Calculated properties

1. RhCl2 adsorbed on Rh(211) precovered with 3.7 P per nm², 1.07 nm² cell: rev-vdW-DF2 shortest bond from adsorbate Rh to surface P 2.49 Å, shortest bond from adsorbate Rh to surface Rh 2.66 Å, shortest bond from adsorbate Cl to surface Rh 2.41 Å, longest Rh-Cl bond length within the adsorbate 2.49 Å
2. Zr(N(CH3)2)4 adsorbed on Al-terminated D023-ZrAl3(110): rev-vdW-DF2 (remark: this method missed its lab check on binding energies) harmonic free energy of adsorption at 10 Pa (200 °C) -0.59 eV, harmonic free energy of adsorption at 10 Pa (300 °C) -0.20 eV, harmonic free energy of adsorption at 10 Pa (400 °C) 0.19 eV
3. gas-phase reaction InH2F + H2 → InH3 + HF: transition-state theory with Eckart tunneling on ωB97M-V//ωB97X-D3(BJ) (remark: this method missed its lab check on rates) log10 of the rate constant in cm³ molecule⁻¹ s⁻¹ (100 °C, high-pressure limit) -22.8, log10 of the rate constant in cm³ molecule⁻¹ s⁻¹ (200 °C, high-pressure limit) -20.5, log10 of the rate constant in cm³ molecule⁻¹ s⁻¹ (300 °C, high-pressure limit) -19.0, log10 of the rate constant in cm³ molecule⁻¹ s⁻¹ (400 °C, high-pressure limit) -17.9
4. β-trisilicon tetranitride (space group P63/m, hexagonal), Nb substitutional on Si (Nb_Si), charge 0, spin 1/2, about Cs symmetry, nucleus: Nb with 5 N at 1.94 to 2.76 Å, part of the defect and with the most spin: PBEsol on HSE06 geometries (remark: transition-metal guests' couplings missed their lab check; the orbital term is left out, and may be large) axial ⁹³Nb hyperfine coupling b (A∥ = a + 2b) 81.3 MHz
5. A-type lanthanum sesquioxide, Al–Ge complex (Al_La–Ge_La), charge -3, atom: Ge with 2 O at 1.96 to 2.09 Å and 1 La at 3.24 Å, part of the defect: r2SCAN ΔSCF (remark: such values missed their lab check) core-level Ge 2p binding-energy shift (relative to Ge on La's site at charge +1) -2.76 eV, initial-state part of the Ge 2p shift (relative to Ge on La's site at charge +1) -1.91 eV, final-state (screening) part of the Ge 2p shift (relative to Ge on La's site at charge +1) -0.85 eV
6. aqueous [Au(C2H8N2)2]³⁺, square planar, singlet, ligand bound by 4 amine N; ligand, in any protonation state: ethylenediamine: ωB97M-V/SMD//B3LYP-D4 with 12 explicit outer waters total intrinsic atomic orbital charge on the outer waters 0.48 e
7. reactant complex of the gas-phase abstraction Pt(MeCp)(CH3)3 + Br → Pt(cyclo[C(CH2)CHCHCHCH])(CH3)3 + HBr, doublet state: PBE0-D3(BJ)//ωB97X-D3(BJ) (remark: not checked against measurements) enthalpy at 298 K relative to the separated reactants -80.7 kJ/mol
8. LaF3 (0001), ligand transfer F* + TiCl4 → Cl* + TiFCl3, which hands Cl to a top La atom (originally bonded to 9 F; already with 1 Cl in place of as many F), 1.33 nm² supercell: rev-vdW-DF2//r2SCAN+rVV10 (remark: r2SCAN+rVV10 missed its lab check on barriers; a lower path may exist; other bonds change too) activation barrier (from the adsorbed state) 0.49 eV, transition-state energy (relative to the separated reactants) -0.48 eV, reverse barrier (from the adsorbed products) 0.74 eV, overall barrier (largest rise from any state to a later one, desorption included) 0.94 eV
9. rutile germanium(IV) oxide, Sc substitutional on Ge (Sc_Ge): HSE06 (remark: not checked against measurements) zero phonon line (electron capture at charge 0) 3.53 eV, relaxation energy (electron capture at charge 0) 1.24 eV, mean phonon energy (electron capture at charge 0) 63 meV, lower bound on the Huang Rhys factor (electron capture at charge 0) 19.6, classical barrier to nonradiative capture (electron capture at charge 0) 1.06 eV, emission peak if radiative (electron capture at charge 0) 2.29 eV
10. AlN2Ti (space group I41/amd, tetragonal), Br bound to the Al vacancy, Br coordinated by 6 N + 3 Ti + 1 Al, one Ti relocated to an Al site: r2SCAN+rVV10 on rescaled r2SCAN geometries (remark: not checked against measurements; the small cell strains the interstitial, raising its energy; the lone vacancy reconstructs, with one Ti atom moved from its own site to a site of Al) binding energy of interstitial Br to the vacancy (positive if they attract, without zero-point energy) 2.28 eV, binding energy of interstitial Br to the vacancy (positive if they attract, with zero-point energy from r2SCAN) 2.28 eV
11. conversion of surface-bound cyclo[C(CH2CH2)CHCHCHCH] to cyclo[C(CH2CH)CHCHCHCH] by O adatoms, with OH* as co-product, on Ir(100): r2SCAN+rVV10//rev-vdW-DF2 (remark: not checked against measurements) reaction energy (each species adsorbed separately) -0.62 eV
12. gaseous MoCp(allyl)(CO)2, name: (allyl)dicarbonyl(cyclopentadienyl)molybdenum: binary-encounter-Bethe (BEB) theory on G0W0 levels//ωB97X-D3(BJ) (remark: not checked against measurements) peak total electron-impact ionization cross section 32.6 Å², electron energy at the peak of the ionization cross section 74 eV
13. amorphous In-Ga-Zn-O (In:Ga:Zn = 2:1:3), hydroxyl's O at interstitial H (charge +1): r2SCAN with half a core hole (remark: such values missed their lab check; a learned potential made the glass; some sites include a lasting rearrangement of the glass) onset of the O K-edge absorption (where the cross-section reaches 0.25 Mb, with 1 eV broadening, calibrated to ZnO's measured peak, mean over 29 sites) 533.48 eV, onset of the O K-edge absorption (where the cross-section reaches 0.25 Mb, with 1 eV broadening, calibrated to ZnO's measured peak, lowest of 29 sites) 532.51 eV, onset of the O K-edge absorption (where the cross-section reaches 0.25 Mb, with 1 eV broadening, calibrated to ZnO's measured peak, highest of 29 sites) 534.53 eV, scatter (1σ) of the onset of the O K-edge absorption (over 29 sites) 0.50 eV, onset of the O K-edge absorption (where the cross-section reaches 0.25 Mb, with 1 eV broadening, calibrated to ZnO's measured peak, mean over the 8 sites where it's bonded to 2 In and 1 Zn) 533.17 eV, onset of the O K-edge absorption (where the cross-section reaches 0.25 Mb, with 1 eV broadening, calibrated to ZnO's measured peak, mean over the 3 sites where it's bonded to 3 In) 533.19 eV
14. polar orthorhombic HfO2 (space group 29) with cation-site La at 6.25% and compensating O vacancies on 1.56% of the O sublattice, (001) film under -1% biaxial strain, one quasirandom Hf30La2O63 supercell, lowest of the unconstrained polarization-reversal paths found, 32 f.u. reversed: LDA (remark: not checked against measurements) switching barrier 39.0 meV per formula unit
15. the aqueous conversion of [Hf(C2H3O2)2(OH)3(H2O)]⁻ (pentagonal bipyramidal, singlet, ligand bound by 3 carboxyl O) to [Hf(C2H3O2)2(OH)3(H2O)]⁻ (octahedral, singlet, ligand bound by 2 carboxyl O), ligand, in any protonation state: acetate: PBE0-D3(BJ)/SMD//B3LYP-D4 with no outer waters (remark: not checked against measurements) standard Gibbs energy change at 25 °C -12.8 kJ/mol
16. In-N bond breaking by OH⁻(aq) in InN modeled as an In(OH)F(H2O)-NHIn(OH)2(H2O) cluster, 1 M etchant, +3 explicit H2O, hydrolytic cleavage: LC-ωPBE-D3(BJ)/SMD//B3LYP-D4 (remark: this method missed its lab check; the metal has fewer neighbors than in many solids, so may react far more easily than its film; the metal may hold too few waters; ωB97M-V's barriers on metals are below measured ones; forms with a further bridge, which can be much lower, were left out) Gibbs energy barrier at 25 °C (largest rise from the reactants or any minimum reached first) 64.4 kJ/mol, log10 of the Eyring rate per bond in s⁻¹ (25 °C, 1 mol/L of etchant) 1.5
17. amorphous Ga-Zn oxide (Ga:Zn = 1:2), Zn atom (neighbours O at 1.93, 2.00 and 2.01 Å; H at 1.82 Å; nearest metal Ga at 2.92 Å; 1.56 Å from the defect) at an O vacancy holding one H (charge 0; as H on metal; the missing O was bonded to 2 Ga and 1 Zn; nearest metals Zn at 1.6 Å, Ga at 2.0 Å, Ga at 2.6 Å, Ga at 3.2 Å and Zn at 3.2 Å): r²SCAN (remark: a learned potential made the glass; it may ionize in a larger cell; this form is never the stable one in HSE06) net s spin on the atom (in its PAW sphere) 0.005 electrons, net p spin on the atom (in its PAW sphere) 0.003 electrons, net d spin on the atom (in its PAW sphere) 0.001 electrons
18. aluminum monophosphide (AlP) (space group F-43m, cubic), (110) face, P site 2.12 Å under the highest surface atom, optimized 1×1 slab, 19.4 Å thick, cut between layers with spacing d = 1.94 Å, Al + P termination at both top and bottom: r²SCAN outward displacement from the bulk site -0.01 Å, lateral displacement from the bulk site 0.02 Å, Bader charge -2.14 e, shortest P-Al distance 2.328 Å
19. the aqueous cleavage of the Y-O bond of Y(OH)2(H2O)-OSi(OH)3 (a cluster model of a silicate of Y) by HF2⁻, 3 further explicit waters, etchant at 1 mol/L, a path on which the metal first binds the new group: LC-ωPBE-D3(BJ)/SMD//B3LYP-D4 (remark: this method missed its lab check; includes the metal's uptake of water; the metal may hold too few waters; forms with a further bridge, which can be much lower, were left out) Gibbs energy of the third transition state relative to the separated reactants (Y-O breaks, 25 °C) -70.8 kJ/mol
20. the aqueous oxidation of the Si-P bond of SiH2(OH)-PH2 (a cluster model of phosphorus-doped silicon) by H2O2 with F⁻, 3 further explicit waters, etchant at 1 mol/L, its parts already together, an alternative to the lowest path found, multistep oxidation: r2SCAN-D4/SMD//B3LYP-D4 (remark: this method missed its lab check) Gibbs energy barrier at 25 °C (largest rise from the reactants or any minimum reached first) 39.7 kJ/mol
21. bare Ru(0001), ordered monolayer of the amine C18H39N (R-NH2 → RNH2*, R = octadecyl), 4.54 molecules per nm², 2 per cell: BEEF-vdW on rev-vdW-DF2 geometries (remark: not checked against measurements) reaction energy per molecule (from the uncoated surface and the gas, negative if favourable) -1.66 eV, work function of the uncoated surface 5.23 eV
22. gallium zinc oxide (amorphous, 5 Ga per 1 Zn), O atom (bonded to 2 Ga and 1 Zn; 3.76 Å from the defect) at an O vacancy holding two H (charge +2; as one H on metal and a hydroxyl; the missing O was bonded to 3 Ga; nearest metals Ga at 1.8 Å, Ga at 2.0 Å, Ga at 2.2 Å, Ga at 3.1 Å and Zn at 3.6 Å): HSE06 on r2SCAN geometries (remark: such values missed their lab check; a learned potential made the glass; the sign means little, as η is near 1) quadrupole coupling C_Q of ¹⁷O -5.52 MHz
23. the gas-phase protolysis Ta(CH3)3Cl2 + HCl → Ta(CH3)2Cl3 + CH4: transition-state theory with Eckart tunneling on ωB97M-V//ωB97X-D3(BJ) (remark: this method missed its lab check on rates) log10 of the reaction probability per collision (100 °C, high-pressure limit) -9.1, log10 of the reaction probability per collision (200 °C, high-pressure limit) -8.0, log10 of the reaction probability per collision (300 °C, high-pressure limit) -7.3, log10 of the reaction probability per collision (400 °C, high-pressure limit) -6.7
24. aqueous cleavage of the Ti-N bond of Ti(OH)3-NHTi(OH)3 (a cluster model of the oxidised surface of a nitride of Ti) by HF2⁻ with NH4⁺, with 3 extra waters treated explicitly, 1 mol L⁻¹ preassembled etchant, metal first coordinates the incoming group: PBE0-D3(BJ)/SMD//B3LYP-D4 (remark: this method missed its lab check; the change with temperature is unreliable; rough, as its top isn't a saddle; the metal has fewer neighbors than in many solids, so may react far more easily than its film; the metal may hold too few waters; ωB97M-V's barriers on metals are below measured ones; forms with a further bridge, which can be much lower, were left out) log10 of the Eyring rate per bond in s⁻¹ (80 °C, 1 mol/L of preassociated etchant) 9.1
25. the gas-phase dissociative ionization e⁻ + SeH(NHtBu) → Se(NHtBu) + H⁺ + 2 e⁻: r2SCAN-D4//ωB97X-D3(BJ) (remark: not checked against measurements) thermochemical threshold energy at 0 K 16.24 eV
26. monoclinic hafnium(IV) oxide, N–Ta complex (N_O–Ta_Hf), 3-fold Hf-coordinated O site, mean distance 2.08 Å, total magnetic moment 1 μB for q = +3 and 0 μB for q = +2, metastable configuration for q = +2: HISS (remark: one charge is never the lowest (negative U); the pair isn't bound at some charges; such values missed their lab check) emission width at 0 K (electron capture at charge +3) 0.56 eV
27. bare Cu(111), N atom (bonded to 2 C and Hf, and to Cu of the surface; one of 2 alike) of intact adsorbed Hf(NEtMe)4, coverage 0.67 per nm²: r2SCAN on r2SCAN+rVV10 geometries Bader charge of N (ground state) -1.25 e, Bader charge of N (with the core hole, counting its charge) -1.20 e, adsorbate's gain of Bader electrons with the core hole (which overstates the charge transfer) 0.50
28. reaction 3 Zn(C2H5)2(g) + MoOCl3(g) → Mo(s) + 3 Zn(C2H5)Cl(g) + 5/2 C2H4(g) + CO(g) + 5/2 H2(g): r2SCAN+rVV10//rev-vdW-DF2 (remark: this method missed its lab check, putting depositions too far uphill) electronic reaction energy 2.03 eV, reaction free energy with each gas at 1 bar (200 °C) -1.64 eV, reaction free energy with each gas at 1 bar (300 °C) -2.27 eV, reaction free energy with each gas at 1 bar (400 °C) -2.90 eV
29. solid PdCl2 (space group Pnnm), etch reaction PdCl2(s) + CH3OH(g) → PdCl(OCH3)(g) + HCl(g): r2SCAN+rVV10 overall reaction energy per atom removed 3.45 eV
30. reaction MoO2Cl2* → MoO2Cl* + Cl* on Si-terminated Mo3Si(110) precovered with 7.4 CH3 per nm², supercell area of 1.35 nm²: harmonic transition-state theory on RPBE//rev-vdW-DF2 (remark: the surface itself rearranges; the layer rearranges into a higher form than its reference, and a lower one may exist; the layer has a lower arrangement that the search missed; the saddle has no imaginary mode on a rigid slab; may be too fast, as any rise to the separated fragments isn't counted; the reactant is unbound in this method, so this means little) log10 of the forward rate constant in s⁻¹ (200 °C) 4.5, log10 of the forward rate constant in s⁻¹ (300 °C) 5.9, log10 of the forward rate constant in s⁻¹ (400 °C) 6.9
31. moly disilicide (MoSi2) (space group I4/mmm, tetragonal), vacancy-assisted Rh migration, on the Mo sublattice, in a pair with one Mo vacancy: optB86b-vdW on r2SCAN geometries (remark: not checked against measurements; may not be converged with the cell's size) solute-vacancy binding energy (positive if they attract) 0.17 eV
32. bixbyite diindium trioxide (space group Ia-3, cubic), H–O complex (H_i–O_i), spin magnetic moments of 1 and 0 μB in charge states +2 and +1, respectively, metastable in charge state +2: DD-r2SCAN (remark: the pair isn't bound at some charges; the host itself traps this carrier about as well) transition level above valence band (+2/+1) 0.69 eV, transition level below conduction band (+2/+1) 2.83 eV